Pt$_4$Cu$_3$Al$_2$ [P-3m1] by r2SCAN => volume 13.6 A^3/atom
GdAg$_2$CrO$_4$ [P-3m1] by r2SCAN+U => average Bader charge of Ag 0.52 e, average Bader charge of Gd 2.06 e, average Bader charge of Cr 1.86 e, average Bader charge of O -1.24 e